DFT results

[hybrid DFT (HSE06)] bixbyite In2O3 (Ia-3), Hf on In's site next to Mg on In's site, charge +1, spin 1/2, on the In site with 6 O at a mean 2.18 Å and the In site with 6 O at a mean 2.19 Å, about C1 symmetry, nucleus: In with 6 O at 2.12 to 2.32 Å, 4.82 Å from the atom with the most spin (remark: the isotropic part lacks core polarization): smallest-magnitude principal component of the indium-115 hyperfine interaction = -53.1 MHz, indium-115 hyperfine tensor eigenvalue with the second-largest absolute value = -57.2 MHz, ¹¹⁵In HFC tensor principal value of greatest magnitude = -57.6 MHz